We ran AM05 on ordered Cd0.25Zn0.75S0.5Te0.5 (Cmm2) and found that its average electron effective mass is 0.11 mₑ.

When theta-aluminum(III) oxide (C2/m) (+3% uniaxial strain along [010]) is calculated with PBEsol, the average electron effective mass is 0.35 mₑ.

When SnZrO3 (P4mm) is calculated with r²SCAN+rVV10, the average electron effective mass is 0.33 mₑ.

We ran RPBE on Ba2AlTaO6 (barium aluminum tantalate) (P4/mmm) (+2% biaxial strain in the (001) plane) (remark: doubtful) and found that its average electron effective mass is 0.45 mₑ.

When a two-dimensional (2D) nanosheet of FeCl3 (iron trichloride) is calculated with PBE (remark: doubtful), the average electron effective mass is 2.24 mₑ.

We ran PBE+D3(BJ) on CuAlCl4 (cuprous tetrachloroaluminate) (P2/m) (+1.2% uniaxial strain along [100]) and found that its average electron effective mass is 0.47 mₑ.

We ran revPBE+D3(BJ) on ordered AlP0.25As0.5Sb0.25 (P3m1) and found that its average electron effective mass is 0.22 mₑ.

We ran LAK on ordered Sc0.5In0.5N (R-3m) and found that its average electron effective mass is 0.75 mₑ.

We ran PBE+D3(BJ) on MgCdZnS3 (P3m1) and found that its average electron effective mass is 0.19 mₑ.

We ran PBEsol on Y2ScGaN4 (R3m) and found that its average electron effective mass is 0.29 mₑ.

We ran LAK on ZrP2S6 (Fdd2) (remark: doubtful) and found that its average electron effective mass is 2.00 mₑ.

We ran PBEsol on RbAgO (I4/mmm) (on the lattice of CsAgO) and found that its average electron effective mass is 0.54 mₑ.

When WMoS2Se2 (P-6m2) is calculated with r2SCAN, the average electron effective mass is 0.50 mₑ.

When GeSi5 (Pmma) is calculated with GFN1-xTB (tight binding), the average electron effective mass is 0.35 mₑ.

When YScInN3 (I4mm) (+2% biaxial strain in the (100) plane, other dimensions held) is calculated with rev-vdW-DF2 (remark: doubtful), the average electron effective mass is 0.31 mₑ.

We ran PBE on MgGeO3 (magnesium metagermanate) (C2/m) (+0.75% uniaxial strain along [100]) and found that its average electron effective mass is 0.34 mₑ.